Calculations on Cm$_{6}$ReO$_{12}$ (No. 148) with r2SCAN yield a m*$_{DOS}$ (electrons) of 9.2 m_e, an effective density of states in the conduction band at 300 K of 7e+20 cm^-3, a separation between the lowest conduction band and the next one of the same spin of 0.04 eV, a m$_{h}$ of 50 m_e, a m$_{h}$* (DOS) of 16 m_e and an effective valence band density of states (300 K) of 1.6e+21 cm^-3.